First-principles data

With r²SCAN+rVV10, we obtain for a surface Ru atom (bonded to H and 9 Ru; 1.2 Å below the adsorbate-free surface's top heavy atom) beside reacted ZnEt2 (split into C2H5Zn (on Ru) and C2H5 (on Ru)) on Ru(0001) surface with a 1/4 ML p(2×2) oxygen adlayer in hcp hollow sites (coverage 0.57 per nm²) (remark: other products may be lower) a Ru–H bond length of 2.01 Å, a shortest Ru-Ru bond distance of 2.56 Å and an upper end of the Ru–Ru bond-length range of 2.72 Å.